DFT results

[HSE06-D3(BJ)//r2SCAN+rVV10 with a ωB97M-V cluster correction] α-cristobalite SiO2(101) at a hydroxyl coverage of 4.9 nm⁻² (one OH per silanol Si), reaction O-SiH2(NHtBu)* + N2O → O-SiH(NHtBu)(OH)* + N2 (oxidant's insertion; following O-H* + SiH2(NHtBu)2 → O-SiH2(NHtBu)* + tBuNH2; the grafted Si is bonded to one O of the surface), slab area 1.63 nm² per cell (remark: not checked against measurements): reactant adsorption energy (negative if bound) = -0.29 eV, final-state energy with the by-product desorbed, referenced to the isolated reactants = -4.81 eV, reaction energy ΔE from non-interacting reactants to adsorbed products, desorption not included = -4.95 eV, gaseous product desorption energy = 0.14 eV
[r2SCAN+rVV10] (100)-oriented Si0.5Ge0.5 with a 2×1 surface whose dimer atoms each carry one H, etch step (*GeH)(*Si)2SiH + HCl(g) → (*Si)2SiHCl + *GeH2 (HCl breaking the Si-Ge dimer bond), initial d(Si–H) = 1.49 Å, d(Si–Si) = 2.35 and 2.36 Å, d(Si–Ge) = 2.46 Å at the reacting Si, 2.46 Å bond cleaved, 1.22 nm² supercell (remark: not checked against measurements; one random arrangement of the alloy): reactant adsorption energy (negative if bound) = -0.16 eV, product energy relative to the separated reactants = -0.88 eV
[HSE06-D3(BJ)//r2SCAN+rVV10] H/Si(100)-(2×1) with one H at each end of every dimer, reaction Si-H* + Mg(EtCp)2 → Si-Mg(EtCp)* + EtCpH (ligand exchange on a hydrogen-ended surface), slab area 1.18 nm² per cell (remark: not checked against measurements): reactant adsorption energy (negative if bound) = -0.85 eV, final-state energy with the by-product desorbed, referenced to the isolated reactants = 0.31 eV, reaction energy ΔE from non-interacting reactants to adsorbed products, desorption not included = -0.32 eV, gaseous product desorption energy = 0.63 eV
[HSE06-D3(BJ)//r2SCAN+rVV10] unmodified (-111) face of monoclinic-phase HfO2, etch step *HfCl + HCl(g) → *HfCl-Cl + H (on 1 O), where Cl is shared with Hf (HCl splitting its H-Cl bond; once the site has reacted with 1 HCl), 1.31 nm^2 surface supercell (remark: not checked against measurements): adsorption energy before reaction (negative if bound) = -0.77 eV
[rev-vdW-DF2//r2SCAN+rVV10] β-Si3N4(0001) with 6.0 NH2 and 6.0 NH per nm², reaction Co(CO)3(NO) → Co(CO)2(NO)* + CO (neutral ligand's displacement), 1.50 nm² cell (remark: not checked against measurements): adsorption energy before reaction (negative if bound) = -0.33 eV, energy change on going from the separated reactants to the separated products = 0.35 eV, product-complex energy relative to the separated reactants (products adsorbed, not yet desorbed) = 0.15 eV, product desorption energy = 0.21 eV
[r2SCAN+rVV10] H/Ge(110) at a coverage of one H on every top-layer Ge atom, etch step (*Ge)(*GeH)2GeH + N2O(g) → (*Ge)(*GeH)GeH-O-*GeH + N2(g) (N2O inserting O into the Ge-Ge chain bond), supercell cross-section 1.36 nm² (remark: not checked against measurements): reactant adsorption energy (negative if bound) = -0.15 eV, ΣE(isolated products) − ΣE(isolated reactants) = -2.31 eV